First-principles data

With r²SCAN, we obtain for Au2Ca5Ga2 [Cmce] an electric field gradient V_zz at Au of -2.98 ×10²¹ V/m², an electric field gradient asymmetry η at the gold nucleus of 0.69, an absolute value of the nuclear quadrupole coupling constant of gold of 39.4 MHz and a highest NQR transition frequency for Au of 21.2 MHz. With r²SCAN, we obtain for AcIrZn [P6_3/mmc] an electric field gradient V_zz at Ir of 19.4 ×10²¹ V/m², an electric field gradient asymmetry η at the iridium nucleus of 0.00, an absolute value of the nuclear quadrupole coupling constant of iridium of 382 MHz and a highest NQR transition frequency for Ir of 191 MHz. Calculations on IrNi2Si [Fmmm] with r²SCAN yield an electric field gradient V_zz at Ir of -7.92 ×10²¹ V/m², an electric field gradient asymmetry η at the iridium nucleus of 0.56, an absolute value of the nuclear quadrupole coupling constant of iridium of 156 MHz and a highest NQR transition frequency for Ir of 82.0 MHz. Calculations on BiPtTe [Pmn2_1] with r2SCAN+rVV10 yield an electric field gradient V_zz at Pt of -4.76 ×10²¹ V/m² and an electric field gradient asymmetry η at the platinum nucleus of 0.73. Calculations on AlAuS2 [C2/c] with r2SCAN+rVV10 yield an electric field gradient V_zz at Au of -45.9 ×10²¹ V/m², an electric field gradient asymmetry η at the gold nucleus of 0.11, an absolute value of the nuclear quadrupole coupling constant of gold of 607 MHz and a highest NQR transition frequency for Au of 304 MHz. With r²SCAN, we obtain for AlIrSc4Zn2 [R-3m] an electric field gradient V_zz at Ir of 7.74 ×10²¹ V/m², an electric field gradient asymmetry η at the iridium nucleus of 0.00, an absolute value of the nuclear quadrupole coupling constant of iridium of 153 MHz and a highest NQR transition frequency for Ir of 76.4 MHz. With r²SCAN, we obtain for F8HgNa5 [I-4] an electric field gradient V_zz at Hg of -9.76 ×10²¹ V/m², an electric field gradient asymmetry η at the mercury nucleus of 0.01, an absolute value of the nuclear quadrupole coupling constant of mercury of 91.3 MHz and a highest NQR transition frequency for Hg of 45.7 MHz. Calculations on CoPtRuTa [Pmmm] with r²SCAN yield an electric field gradient V_zz at Pt of 14.5 ×10²¹ V/m² and an electric field gradient asymmetry η at the platinum nucleus of 0.24. Calculations on Co4IrNi15 [P4/mmm] with r²SCAN yield an electric field gradient V_zz at Ir of -3.88 ×10²¹ V/m², an electric field gradient asymmetry η at the iridium nucleus of 0.00, an absolute value of the nuclear quadrupole coupling constant of iridium of 76.6 MHz and a highest NQR transition frequency for Ir of 38.3 MHz. With r²SCAN, we obtain for Ir2RhTi3 [P4/mmm] an electric field gradient V_zz at Ir of 3.98 ×10²¹ V/m², an electric field gradient asymmetry η at the iridium nucleus of 0.00, an absolute value of the nuclear quadrupole coupling constant of iridium of 78.6 MHz and a highest NQR transition frequency for Ir of 39.3 MHz. With r2SCAN+rVV10, we obtain for Cl4HgNaTl [P2_1/m] an electric field gradient V_zz at Hg of 11.3 ×10²¹ V/m², an electric field gradient asymmetry η at the mercury nucleus of 0.79, an absolute value of the nuclear quadrupole coupling constant of mercury of 106 MHz and a highest NQR transition frequency for Hg of 58.2 MHz. With r²SCAN, we obtain for La2MgIrO6 [R-3] an electric field gradient V_zz at Ir of -26.0 ×10²¹ V/m², an electric field gradient asymmetry η at the iridium nucleus of 0.87, an absolute value of the nuclear quadrupole coupling constant of iridium of 513 MHz and a highest NQR transition frequency for Ir of 287 MHz. With r²SCAN, we obtain for Zr4AuGaN2 [P-6m2] an electric field gradient V_zz at Au of -51.5 ×10²¹ V/m², an electric field gradient asymmetry η at the gold nucleus of 0.00, an absolute value of the nuclear quadrupole coupling constant of gold of 682 MHz and a highest NQR transition frequency for Au of 341 MHz. Calculations on Ba3Ga4Pt2 [C2/m] with r²SCAN yield an electric field gradient V_zz at Pt of -17.8 ×10²¹ V/m² and an electric field gradient asymmetry η at the platinum nucleus of 0.65. Calculations on Ni2PtSc2 [P4/mbm] with r²SCAN yield an electric field gradient V_zz at Pt of 25.4 ×10²¹ V/m² and an electric field gradient asymmetry η at the platinum nucleus of 0.00. With r²SCAN, we obtain for Ag2PtSc3 [P4/mmm] an electric field gradient V_zz at Pt of -6.26 ×10²¹ V/m² and an electric field gradient asymmetry η at the platinum nucleus of 0.00. With r²SCAN, we obtain for IrPd4Y5 [P4/mmm] an electric field gradient V_zz at Ir of 1.36 ×10²¹ V/m², an electric field gradient asymmetry η at the iridium nucleus of 0.00, an absolute value of the nuclear quadrupole coupling constant of iridium of 26.8 MHz and a highest NQR transition frequency for Ir of 13.4 MHz. With r²SCAN, we obtain for Ir2PdZr [P4/mmm] an electric field gradient V_zz at Ir of 8.53 ×10²¹ V/m² and an electric field gradient asymmetry η at the iridium nucleus of 0.55. Calculations on IrO6SbSr [P-31c] with r²SCAN yield an electric field gradient V_zz at Ir of -30.9 ×10²¹ V/m² and an electric field gradient asymmetry η at the iridium nucleus of 0.00. With r²SCAN, we obtain for Au2Ge3Sr2 [Cmcm] an electric field gradient V_zz at Au of 13.0 ×10²¹ V/m², an electric field gradient asymmetry η at the gold nucleus of 0.77, an absolute value of the nuclear quadrupole coupling constant of gold of 173 MHz and a highest NQR transition frequency for Au of 94.4 MHz. Calculations on Pd3PtZn6 [P2_1/m] with r²SCAN yield an electric field gradient V_zz at Pt of 1.18 ×10²¹ V/m² and an electric field gradient asymmetry η at the platinum nucleus of 0.03. With r²SCAN, we obtain for SrAu2Zn4 [P42/mnm] an electric field gradient V_zz at Au of 31.5 ×10²¹ V/m² and an electric field gradient asymmetry η at the gold nucleus of 0.06. Calculations on HfNb2Pd5Pt4 [I4/mmm] with r²SCAN yield an electric field gradient V_zz at Pt of 4.21 ×10²¹ V/m² and an electric field gradient asymmetry η at the platinum nucleus of 0.02. Calculations on Co2AuAl3 [P4/mmm] with r²SCAN yield an electric field gradient V_zz at Au of -8.94 ×10²¹ V/m² and an electric field gradient asymmetry η at the gold nucleus of 0.00. With r²SCAN, we obtain for Rh3PtGe4 [Pm] an electric field gradient V_zz at Pt of 19.0 ×10²¹ V/m² and an electric field gradient asymmetry η at the platinum nucleus of 0.19. Calculations on AuF6Si [P-1] with r²SCAN yield an electric field gradient V_zz at Au of -25.4 ×10²¹ V/m², an electric field gradient asymmetry η at the gold nucleus of 0.23, an absolute value of the nuclear quadrupole coupling constant of gold of 336 MHz and a highest NQR transition frequency for Au of 170 MHz. With r²SCAN, we obtain for Ir9La2Sr [R-3m] an electric field gradient V_zz at La of 2.00 ×10²¹ V/m². With r²SCAN, we obtain for Ba2Ge4IrRh3 [P-4m2] an electric field gradient V_zz at Ir of 10.3 ×10²¹ V/m² and an electric field gradient asymmetry η at the iridium nucleus of 0.00. Calculations on KIrAsO6 [P312] with r²SCAN yield an electric field gradient V_zz at Ir of 6.81 ×10²¹ V/m² and an electric field gradient asymmetry η at the iridium nucleus of 0.12. Calculations on HgCd4O5 [I4/m] with r²SCAN yield an electric field gradient V_zz at Hg of -6.33 ×10²¹ V/m², an electric field gradient asymmetry η at the mercury nucleus of 0.00, an absolute value of the nuclear quadrupole coupling constant of mercury of 59.3 MHz and a highest NQR transition frequency for Hg of 29.6 MHz. Calculations on Mn2Pd8Pt [C2/m] with r²SCAN yield an electric field gradient V_zz at Pt of -5.07 ×10²¹ V/m² and an electric field gradient asymmetry η at the platinum nucleus of 0.28. Calculations on AlBaCaCu [R3m] with r2SCAN+rVV10 yield an electric field gradient V_zz at Ca of 0.80 ×10²¹ V/m² and an electric field gradient asymmetry η at the calcium nucleus of 0.00.